| crystal | symmetry | system | theory | remark | result |
|---|---|---|---|---|---|
| NiCuAl₂ | P4/mmm | - | GGA-PBE | - | unit-cell edge length a 2.924 Å; c lattice constant 5.951 Å; density 5.752 g/cm3; mean distance to the closest neighbouring atom 2.527 Å; shortest interatomic distance d_min 2.506 Å |
| ordered Mg₀.₆Zn₀.₄O | C2/m | (100) slab, 4.3-Å-thick slab | GGA-PBEsol | doubtful: the gap is so narrow that the bands may be crossed or inverted | calculated lowest direct bandgap 0.116 eV |
| ordered CuIn₀.₅Ga₀.₅O₂ | P3̄m1 | - | GGA-PBEsol | doubtful | reciprocal of the direction-averaged inverse hole effective mass 2.904 m₀ |
| Mg2ZnCd3O6 | Cm | - | MACE-MPA-0 (machine-learned potential) | - | formation energy per atom -1.74 eV per atom |